When rhombohedral Bi3Se4 (space group R-3m) (at 1.5 GPa) is calculated with MS-B86bl, the near-Fermi-level density of states (DOS, window half-width ≈ 0.2 eV) is 0.389 states/eV per atom.

We ran vdW-DF2 on hexagonal YRh3B2 (space group P6/mmm) and found that its near-Fermi-level density of states (DOS, window half-width ≈ 0.2 eV) is 0.412 states/eV per atom.